DFT results

According to DFT-HSE06, the hexagonal La2O3(10-11) surface (11.8 Å film) has a nearest-neighbor distance averaged over all atoms of 2.282 Å, a vertical distance between the film's topmost and bottommost nuclei of 11.24 Å and a closest atom–atom distance of 2.185 Å.
At the DFT-PBEsol level, Ga5Al7 (C2/m, #12) shows a V/N of 16.7 Å³ per atom.
At the DFT-HSE06 level, a two-dimensional (2D) nanosheet of WMoSSe3 (P21/m, #11) (2 layers) shows an IP of 5.30 eV.
According to CHGNet 0.3.0 (machine-learned potential), the Gd2AgZn(110) surface (P4/mmm, #123) (7.6 Å film) has a surface energy of 0.55 J m⁻².
According to DFT-PBEsol, an In atom occupying a Mg lattice site in MgV2O4 (I41/amd, #141) (1 in 4) (remark: not the ground state) has a density of electronic states g(E) within roughly 0.4 eV on either side of the Fermi level of 0.624 states/eV per atom, a spin polarization near the Fermi level of 69.80 %, a net μ_spin per cell of 16.39 μ_B and a largest local magnetic moment (spin contribution) of 1.640 μ_B.
According to DFT-PBEsol, SrCaS4 (P4/nbm, #125) has a V/N of 21.6 Å³ per atom.
According to DFT-HSE06, a Sr atom occupying a Ba lattice site in BaIrCu (C2/m, #12) (1 in 12) has an energy of substitution of -0.11 eV.
At the r2SCAN+SOC level, the HfNbN2(100) surface (Pbcm, #57) (12.2 Å film) shows a work function φ of 4.07 eV.
According to DFT-HSE06, a neutral Ta-on-Zn antisite in TaZnAl2 (P4/mmm, #123) (32-atom cell, from the pure elements) (remark: doubtful: it includes the strain energy of another functional's geometry) has a ΔEf of -0.05 eV.
At the AM05 level, the β-MoNi4(101) surface (8.9 Å film) (remark: doubtful: it includes the strain energy of another functional's geometry) shows a surface energy of 3.42 J m⁻².
At the TM level, CuCdHgAlSe4 (I-4) shows an excess enthalpy over a mechanical mixture of I-4 CuHg2AlSe4 and I-4 CuCd2AlSe4 of -0.041 meV/atom.
At the DFT-HSE06 level, CuAlSTe (Cc) shows a computed direct band gap of 2.503 eV.
At the DFT-HSE06 level, the In5GaAs2Sb4(100) surface (C2, #5) (13.4 Å film) shows a computed direct band gap of 0.728 eV.
At the DFT-HSE06 level, the ScHfP2(10-10) surface (R-3m, #166) (4.2 Å film) (remark: doubtful: it includes the strain energy of another functional's geometry) shows a surface energy of 1.48 J m⁻².
According to PET-OMAD-S (machine-learned potential), an In atom occupying a Sn lattice site (site 5 of 5) in Sn5Ge8C (Cm, #8) (1 in 15) has an energy of substitution of 0.36 eV.
According to DFT-r2SCAN, a neutral Pb-on-Te antisite (site 3 of 4) in Pb5SnS2Te4 (Pm, #6) (24-atom cell) has an average displacement of first-nearest-neighbor atoms away from the defect site of -0.004 Å and a maximum host-atom displacement Δr_max of 0.108 Å.
According to vdW-DF2, a neutral In monovacancy in Ca5Cu2In (Fmmm, #69) (32-atom cell) has a density of electronic states g(E) within roughly 0.4 eV on either side of the Fermi level of 0.766 states/eV per atom.
According to DFT-PBEsol, the RbMgBi(100) surface (P4/nmm, #129) (4.9 Å film) has a CBM depth below vacuum of 2.15 eV.
According to DFT-r2SCAN, IrW3O8 (Immm, #71) has a ΔEf of -1.74 eV atom⁻¹.
According to DFT-r2SCAN, a Pt atom occupying a Ni lattice site in Rh2NiSn (Fm-3m, #225) (1 in 8) has a cell parameter a of 6.170 Å, an average distance from the dopant site to its 8 nearest neighbors of 2.744 Å and a ΔV_atom/V_atom of 1.466 %.
At the DFT-r2SCAN level, HfZr3 (Pmm2, #25) shows a cell parameter a of 3.232 Å, a unit-cell edge length b of 5.127 Å and a lattice parameter c of 5.604 Å.
According to DFT-PBEsol, the TiPdNiAl(110) surface (F-43m, #216) (12.8 Å film) has a surface energy of 1.80 J m⁻².
At the DFT-HSE06 level, K2Ni3Se4 (Fddd, #70) shows a computed direct band gap of 1.896 eV.
At the DFT-r2SCAN level, the (110) surface of Bi2SeO6 (Ccce) (10.7 Å film) shows a CBM depth below vacuum of 3.64 eV.